Simulation summary

## 3R-indium monoselenide, bismuth dopant on a selenium site (Bi<sub>Se</sub>), at the 3a Wyckoff position, CN = 3 (In), d<sub>avg</sub> = 2.65 Å, Δμ<sub>i</sub> = 0 for all exchanged species, referenced to the pure elements
HSE06 results
remark: not checked against measurements
formation energy with the Fermi level at midgap: 2.06 eV
most stable charge state with the Fermi level at midgap: -1 e
formation energy at the VBM for charge state 0: 2.41 eV
formation energy at the VBM for charge state -1: 2.63 eV

## Al<sub>2</sub>AsSb (P-4m2, tetragonal), fluorine dopant on an arsenic site (F<sub>As</sub>), atomically ordered alloy, each species in equilibrium with its pure elemental phase
HSE06 results
remark: not checked against measurements
formation energy with the Fermi level at midgap: -1.31 eV
most stable charge state with the Fermi level at midgap: 0.00 e
formation energy at the VBM for charge state +2: -2.13 eV
formation energy at the VBM for charge state 0: -1.31 eV

## Al<sub>3</sub>GaP<sub>4</sub> (P-43m, cubic), interstitial zinc (Zn<sub>i</sub>), atomically ordered alloy, each species in equilibrium with its pure elemental phase
r2SCAN with HSE06 band edges results
remark: a lower state may be missing; not checked against measurements
formation energy with the Fermi level at midgap: 2.05 eV
most stable charge state with the Fermi level at midgap: 2 e

## MgSe<sub>4</sub>Zn<sub>3</sub> (P-43m, cubic), zirconium dopant on a zinc site (Zr<sub>Zn</sub>), atomically ordered alloy, each species in equilibrium with its pure elemental phase
rev-vdW-DF2 with HSE06 band edges results
remark: not checked against measurements
formation energy with the Fermi level at midgap: -0.02 eV
most stable charge state with the Fermi level at midgap: 2 e

## Al7BN8 (Cm), interstitial Pd, an ordered alloy, with the pure elements as reservoirs
r2SCAN with HSE06 band edges results
remark: a lower state may be missing; not checked against measurements
formation energy with the Fermi level at midgap: 3.27 eV
most stable charge state with the Fermi level at midgap: 0.00 e

## S<sub>3</sub>SeZn<sub>4</sub> (P-43m, cubic), beryllium dopant on a zinc site (Be<sub>Zn</sub>), atomically ordered alloy, each species in equilibrium with its pure elemental phase
r2SCAN with HSE06 band edges results
remark: not checked against measurements
formation energy with the Fermi level at midgap: -0.20 eV
most stable charge state with the Fermi level at midgap: 0.00 e

## 2H-molybdenum diselenide (P6<sub>3</sub>/mmc, hexagonal), cobalt dopant on a molybdenum site (Co<sub>Mo</sub>), chemical potentials referenced to the elemental phases
r2SCAN+rVV10 with HSE06 band edges results
remark: not checked against measurements
formation energy with the Fermi level at midgap: 3.52 eV
most stable charge state with the Fermi level at midgap: -1 e

## HZO (P-1, triclinic), interstitial platinum (Pt<sub>i</sub>), atomically ordered alloy, each species in equilibrium with its pure elemental phase
HSE06 results
remark: a lower state may be missing; a hybrid suits this metal reservoir poorly; not checked against measurements
formation energy with the Fermi level at midgap: 3.71 eV
most stable charge state with the Fermi level at midgap: 2 e
formation energy at the VBM for charge state +4: -3.39 eV
formation energy at the VBM for charge state +2: -1.74 eV
formation energy at the VBM for charge state 0: 5.13 eV
formation energy at the VBM for charge state -2: 13.85 eV

## dysprosium oxide (Ia-3, cubic), rhenium dopant on a dysprosium site (Re<sub>Dy</sub>), at the 8a Wyckoff position, CN = 6 (O), d<sub>avg</sub> = 2.28 Å, Δμ<sub>i</sub> = 0 for all exchanged species, referenced to the pure elements
rev-vdW-DF2 with HSE06 band edges results
remark: the guest's 4f shell is frozen; not checked against measurements
formation energy with the Fermi level at midgap: 6.67 eV
most stable charge state with the Fermi level at midgap: 1 e

## ceria (CeO2) (Fm-3m), Rh on Ce's site, with the pure elements as reservoirs
HSE06 results
remark: a hybrid suits this metal reservoir poorly; not checked against measurements
formation energy with the Fermi level at midgap: 11.81 eV
most stable charge state with the Fermi level at midgap: 0.00 e
formation energy at the VBM for charge state +6: 3.31 eV
formation energy at the VBM for charge state +5: 4.11 eV
formation energy at the VBM for charge state +4: 5.15 eV
formation energy at the VBM for charge state 0: 11.81 eV

## rhombohedral Sb2Te3 (R-3m), interstitial Ni, with the pure elements as reservoirs
HSE06 results
remark: an unsure finite-size correction; a lower state may be missing; a hybrid suits this metal reservoir poorly; not checked against measurements
formation energy with the Fermi level at midgap: 0.44 eV
most stable charge state with the Fermi level at midgap: 1 e
formation energy at the VBM for charge state +1: 0.21 eV
formation energy at the VBM for charge state 0: 0.59 eV

## BiSbTe<sub>3</sub> (P2/m, monoclinic), hydrogen dopant on a tellurium site (H<sub>Te</sub>), ordered alloy, site 2n, 1 × Sb + 2 × Bi at ⟨d⟩ = 3.04 Å, μ<sub>i</sub> = μ<sub>i</sub>(elemental) for every species
rev-vdW-DF2 with HSE06 band edges results
remark: an unsure finite-size correction; a lower state may be missing; not checked against measurements
formation energy with the Fermi level at midgap: 1.68 eV
most stable charge state with the Fermi level at midgap: 1 e

## hexagonal cadmium sulfide, iridium dopant on a cadmium site (Ir<sub>Cd</sub>), chemical potentials referenced to the elemental phases
HSE06 results
remark: a hybrid suits this metal reservoir poorly; not checked against measurements
formation energy with the Fermi level at midgap: 3.10 eV
most stable charge state with the Fermi level at midgap: 0.00 e
formation energy at the VBM for charge state +2: 1.71 eV
formation energy at the VBM for charge state +1: 2.12 eV
formation energy at the VBM for charge state 0: 3.10 eV

## tetragonal lead titanate (P4mm, tetragonal), interstitial silver (Ag<sub>i</sub>), chemical potentials referenced to the elemental phases
r2SCAN with HSE06 band edges results
remark: a lower state may be missing; not checked against measurements
formation energy with the Fermi level at midgap: 3.30 eV
most stable charge state with the Fermi level at midgap: 1 e

## Al<sub>3</sub>As<sub>4</sub>In (P-43m, cubic), platinum dopant on an aluminum site (Pt<sub>Al</sub>), atomically ordered alloy, each species in equilibrium with its pure elemental phase
r2SCAN with HSE06 band edges + a polaron self-interaction correction results
remark: not checked against measurements
formation energy with the Fermi level at midgap: 2.42 eV
most stable charge state with the Fermi level at midgap: 0.00 e

## magnesium aluminate spinel, zirconium dopant on a magnesium site (Zr<sub>Mg</sub>), chemical potentials referenced to the elemental phases
HSE06 results
remark: a hybrid suits this metal reservoir poorly; not checked against measurements
formation energy with the Fermi level at midgap: 0.16 eV
most stable charge state with the Fermi level at midgap: 2 e
formation energy at the VBM for charge state +2: -7.03 eV
formation energy at the VBM for charge state +1: -1.77 eV
formation energy at the VBM for charge state 0: 4.72 eV

## alpha-quartz germanium dioxide, gold dopant on a germanium site (Au<sub>Ge</sub>), chemical potentials referenced to the elemental phases
HSE06 results
remark: not checked against measurements
formation energy with the Fermi level at midgap: 8.61 eV
most stable charge state with the Fermi level at midgap: -1 e
formation energy at the VBM for charge state +1: 7.21 eV
formation energy at the VBM for charge state 0: 9.05 eV
formation energy at the VBM for charge state -1: 11.40 eV
formation energy at the VBM for charge state -2: 16.52 eV

## tetragonal magnesium fluoride, interstitial silver (Ag<sub>i</sub>), chemical potentials referenced to the elemental phases
r2SCAN with HSE06 band edges results
remark: a lower state may be missing; the guest may have taken a host atom's site; not checked against measurements
formation energy with the Fermi level at midgap: 4.05 eV
most stable charge state with the Fermi level at midgap: 1 e

## β-yttrium fluoride, carbon dopant on an yttrium site (C<sub>Y</sub>), chemical potentials referenced to the elemental phases
r2SCAN with HSE06 band edges results
remark: not checked against measurements
formation energy with the Fermi level at midgap: 15.77 eV
most stable charge state with the Fermi level at midgap: -1 e

## Al<sub>3</sub>InP<sub>4</sub> (P-43m, cubic), copper dopant on an indium site (Cu<sub>In</sub>), atomically ordered alloy, each species in equilibrium with its pure elemental phase
HSE06 results
remark: not checked against measurements
formation energy with the Fermi level at midgap: 1.91 eV
most stable charge state with the Fermi level at midgap: -1 e
formation energy at the VBM for charge state +1: 2.40 eV
formation energy at the VBM for charge state 0: 2.46 eV
formation energy at the VBM for charge state -1: 3.11 eV
formation energy at the VBM for charge state -2: 4.32 eV

## MgO<sub>2</sub>Zn (Pmc2<sub>1</sub>, orthorhombic), scandium dopant on a zinc site (Sc<sub>Zn</sub>), atomically ordered alloy, each species in equilibrium with its pure elemental phase
HSE06 results
remark: a hybrid suits this metal reservoir poorly; not checked against measurements
formation energy with the Fermi level at midgap: -5.20 eV
most stable charge state with the Fermi level at midgap: 1 e
formation energy at the VBM for charge state +1: -7.13 eV

## zinc blende indium antimonide (F-43m, cubic), selenium dopant on an antimony site (Se<sub>Sb</sub>), chemical potentials referenced to the elemental phases
HSE06 results
remark: an unsure finite-size correction; not checked against measurements
formation energy with the Fermi level at midgap: -0.68 eV
most stable charge state with the Fermi level at midgap: 1 e
formation energy at the VBM for charge state +1: -0.86 eV

## AlGa<sub>3</sub>P<sub>4</sub> (P-43m, cubic), iridium dopant on an aluminum site (Ir<sub>Al</sub>), atomically ordered alloy, each species in equilibrium with its pure elemental phase
r2SCAN with HSE06 band edges results
remark: not checked against measurements
formation energy with the Fermi level at midgap: 2.55 eV
most stable charge state with the Fermi level at midgap: -1 e

## Al<sub>8</sub>As<sub>7</sub>Sb (F-43m, cubic), zinc dopant on an aluminum site (Zn<sub>Al</sub>), site 16e of an ordered alloy, neighbours 3×As and 1×Sb, ⟨d⟩ = 2.49 Å, all Δμ = 0 (elemental references)
HSE06 results
remark: not checked against measurements
formation energy with the Fermi level at midgap: 0.86 eV
most stable charge state with the Fermi level at midgap: -1 e
formation energy at the VBM for charge state 0: 1.28 eV
formation energy at the VBM for charge state -1: 1.69 eV

## Ge<sub>4</sub>SSe<sub>3</sub> (P-1, triclinic), lead dopant on a germanium site (Pb<sub>Ge</sub>), ordered alloy, 2i site coordinated by 1 S and 2 Se, average bond length 2.53 Å, elemental reservoirs
rev-vdW-DF2 with HSE06 band edges results
remark: not checked against measurements
formation energy with the Fermi level at midgap: -0.36 eV
most stable charge state with the Fermi level at midgap: 0.00 e

## B1 lead selenide, interstitial potassium (K<sub>i</sub>), chemical potentials referenced to the elemental phases
r2SCAN+rVV10 with HSE06 band edges results
remark: a lower state may be missing; the guest may have taken a host atom's site; not checked against measurements
formation energy with the Fermi level at midgap: 0.50 eV
most stable charge state with the Fermi level at midgap: 1 e

## CuAu-I AlAs<sub>2</sub>Ga, interstitial iron (Fe<sub>i</sub>), atomically ordered alloy, each species in equilibrium with its pure elemental phase
rev-vdW-DF2 with HSE06 band edges results
remark: a lower state may be missing; not checked against measurements
formation energy with the Fermi level at midgap: 2.45 eV
most stable charge state with the Fermi level at midgap: 0.00 e

## InAlP2 (P-4m2), W on Al's site, with the pure elements as reservoirs
r2SCAN with HSE06 band edges results
remark: not checked against measurements
formation energy with the Fermi level at midgap: 3.37 eV
most stable charge state with the Fermi level at midgap: 1 e

## MgSe<sub>2</sub>Zn (P-4m2, tetragonal), silver dopant on a zinc site (Ag<sub>Zn</sub>), atomically ordered alloy, each species in equilibrium with its pure elemental phase
rev-vdW-DF2 with HSE06 band edges results
remark: not checked against measurements
formation energy with the Fermi level at midgap: 1.80 eV
most stable charge state with the Fermi level at midgap: -1 e

## Si2CN4 (Aea2), Bi on C's site, with the pure elements as reservoirs
rev-vdW-DF2 with HSE06 band edges results
remark: not converged with the cell's size; not checked against measurements
formation energy with the Fermi level at midgap: 3.55 eV
most stable charge state with the Fermi level at midgap: -1 e

## PZT 50/50 (R3m, rhombohedral), beryllium dopant on a titanium site (Be<sub>Ti</sub>), chemical potentials referenced to the elemental phases
r2SCAN with HSE06 band edges results
remark: not checked against measurements
formation energy with the Fermi level at midgap: 4.03 eV
most stable charge state with the Fermi level at midgap: -2 e

## trigonal yttrium oxyfluoride, iridium dopant on an yttrium site (Ir<sub>Y</sub>), chemical potentials referenced to the elemental phases
r2SCAN with HSE06 band edges results
remark: not checked against measurements
formation energy with the Fermi level at midgap: 10.86 eV
most stable charge state with the Fermi level at midgap: -1 e